Within r2SCAN+rVV10, tetragonal La<sub>2</sub>SnAs<sub>4</sub> (space group P-4m2) is found to have a calculated band gap of 0.00 eV. Within r²SCAN, tetragonal CaRu<sub>4</sub>Sn<sub>6</sub> (space group I-42m) is found to have an electrons per atom (filled shells, Ru 4d) of 7.6, a band centre from the Fermi level (filled shells, Ru 4d) of -1.92 eV, an electrons per atom (filled shells, Sn 5s) of 1.4, a band centre from the Fermi level (filled shells, Sn 5s) of -7.15 eV, an electrons per atom (filled shells, Sn 5p) of 2.5 and a band centre from the Fermi level (filled shells, Sn 5p) of -2.72 eV. Within r2SCAN+U, monoclinic FeP<sub>4</sub>O<sub>12</sub> (space group C2/c) is found to have a net magnetic moment of 0.00 μB per atom. Within r²SCAN, triclinic AlVO<sub>4</sub> (space group P-1) is found to have an electron mass (at 33° from the normal to the bc plane) of 20 m_e. ZnInGaO4 (space group R3m) was studied in r2SCAN shifted to the HSE06 gap, where its refractive index at long wavelengths equals 1.92, its electronic permittivity equals 3.68, its refractive index at 589 nm equals 1.96, its birefringence at long wavelengths equals 0.013, its birefringence at 589 nm equals 0.011 and its Abbe number equals 24. In the lab, ZnInGaO4 (phase not stated) shows an electronic permittivity of 3.6. rhombohedral CaMg<sub>2</sub>Cu<sub>9</sub> (space group R-3m) was studied in r²SCAN, where its interband ε2 (0.5 eV) equals 105, its interband ε2 (0.75 eV) equals 69, its interband ε2 (1 eV) equals 37, its interband ε2 (1.25 eV) equals 17, its interband ε2 (1.5 eV) equals 10 and its interband ε2 (2 eV) equals 8.2. Within r²SCAN, monoclinic SrRhZn<sub>3</sub> (space group C2/m) is found to have a field gradient Vzz (Sr) of -7.95 ×10²¹ V/m², a field gradient's asymmetry (Sr) of 0.55, a quadrupole coupling size (Sr) of 58.6 MHz, a highest NQR line (Sr) of 9.53 MHz, a field gradient Vzz (Rh) of 7.07 ×10²¹ V/m² and a field gradient's asymmetry (Rh) of 0.31. Sc2Pt4InSi (space group Amm2) was studied in r²SCAN, where its colour CIELAB (L*) equals 75, its colour CIELAB (a*) equals -1, its colour CIELAB (b*) equals 6 and its colour CIELAB (C*) equals 6. Within r2SCAN+rVV10, monoclinic RbLiSnAs₂ (space group C2/m) is found to have a mean electron effective mass of 0.14 electron masses. monoclinic Ca<sub>3</sub>Pd<sub>4</sub>Al<sub>7</sub> (space group C2/m) was studied in r²SCAN, where its elastic constant (C44) equals 56.3 GPa, its elastic constant (C55) equals 28.8 GPa, its elastic constant (C66) equals 40.6 GPa, its elastic constant (C15) equals -12.0 GPa, its elastic constant (C25) equals 3.2 GPa and its elastic constant (C35) equals 8.9 GPa. Pb2MnV2O8(OH) (space group P21/m) was studied in r2SCAN+U shifted to the HSE06 gap, where its refractive index at 589 nm (along b) equals 2.19, its refractive index at 589 nm (perpendicular to the bc plane) equals 2.22 and its refractive index at 589 nm (along c) equals 2.34. Within r2SCAN+rVV10, monoclinic La<sub>6</sub>PtSe<sub>5</sub> (space group C2/m) is found to have an interband ε2 (0.5 eV) of 48, an interband ε2 (0.75 eV) of 43, an interband ε2 (1 eV) of 33, an interband ε2 (1.25 eV) of 16, an interband ε2 (1.5 eV) of 7.5 and an interband ε2 (2 eV) of 2.9. Within r²SCAN, Eu2RhTiO6 (space group C2/m) is found to have a volume of 11.8 Å³ per atom. monoclinic Tl<sub>2</sub>SnTeSe (space group P2<sub>1</sub>/m) was studied in r2SCAN+rVV10, where its nearest neighbours (Sn–Se) equals 2.67 Å, its nearest neighbours (Sn–Te) equals 2.96 Å and its nearest neighbours (Tl–Se) equals 3.01 Å. orthorhombic La<sub>2</sub>YRu (space group Pnma) was studied in r²SCAN, where its volume equals 29.5 Å³ per atom. Within r²SCAN, hexagonal LaPtSnH<sub>2</sub> (space group P6<sub>3</sub>/mmc) is found to have an interband ε2 (3 eV) of 10 and an interband ε2 (5 eV) of 6.5. Within r²SCAN, orthorhombic Fe<sub>3</sub>Pt<sub>2</sub> (space group Fdd2) is found to have an electrons per atom (filled shells, Fe 3d) of 6.6, a band centre from the Fermi level (filled shells, Fe 3d) of -3.26 eV, an electrons per atom (filled shells, Pt 5d) of 9.1 and a band centre from the Fermi level (filled shells, Pt 5d) of -3.89 eV. Within r²SCAN, Ca3Ta3VN8 (space group R-3m) is found to have a field gradient Vzz (Ca) of -3.53 ×10²¹ V/m², a field gradient's asymmetry (Ca) of 0.21, a quadrupole coupling size (Ca) of 3.49 MHz, a highest NQR line (Ca) of 0.744 MHz, a field gradient Vzz (Ta) of 11.9 ×10²¹ V/m² and a field gradient's asymmetry (Ta) of 0.41. Ag2CdGeTe2Se2 (space group Fmm2) was studied in r2SCAN+rVV10, where its states at the Fermi level per eV per atom of its element (Se 4p) equals 0.001. tetragonal Zr<sub>2</sub>CoNi<sub>9</sub> (space group P4/mmm) was studied in r²SCAN, where its states at the Fermi level equals 0.74 per eV per atom. Cu3Ag3Zn2 (space group Pm) was studied in r²SCAN, where its formation energy equals 0.03 eV per atom. CsGa2H3P2O10 (space group P21/c) was studied in r²SCAN, where its mean Bader charge (Cs) equals 0.92 e, its mean Bader charge (Ga) equals 2.08 e, its mean Bader charge (H) equals 0.64 e, its mean Bader charge (P) equals 3.88 e and its mean Bader charge (O) equals -1.48 e. Ag2GaAl3 (space group P63/mmc) was studied in r²SCAN, where its nearest neighbours (Ag–Al) equals 2.76 Å and its nearest neighbours (Ga–Al) equals 2.76 Å. monoclinic Ag<sub>4</sub>SF<sub>4</sub> (space group C2/m) was studied in r²SCAN, where its calculated band gap equals 0.00 eV.